{"compound": "NaInAl2Br8", "space_group": "P-3m1", "method": "r2SCAN+rVV10", "conduction-band effective mass parallel to the ab plane [m_e]": 0.34, "electron m* (∥ c) [m_e]": 2.4}
{"compound": "C6H5Cl3KNO5Ru", "space_group": "P-1", "method": "r2SCAN+rVV10", "energy above hull (E_hull) [meV per atom]": 276, "cohesive energy [eV per atom]": 4.70, "ρ [g/cm3]": 2.26}